Compound  Symmetry  Case  Method  Calculated bandgap energy [eV]  experiment
Bi3Sb3Se3Te5S  -  two-dimensional crystal  HSE06 hybrid DFT  1.20  -
PdTiSi2  Pmc21, No. 26  -  DFT (PBEsol)  0.00  -
Ge5Si3C2  R3m  -  PBE+D3  0.00  -
tetragonal scheelite bismuth vanadate(001) surface  I41/a, No. 88  d_slab = 11.6 Å  optB86b-vdW  2.20  -
Nb2ScYO8  P2, No. 3  -  r2SCAN meta-GGA  4.03  -
NiAs-type SnCu  P63/mmc  (10-10) surface, 10.9 Å film  DFT-LDA  0.00  -
GaMg2Li  Fm-3m, No. 225  -  DFT (PBEsol)  0.00  -
fcc ruthenium(001) surface  -  d_slab = 20.7 Å  DFT (PBEsol)  0.00  bulk Ru (phase not stated): band gap 0 eV (a metal, no gap)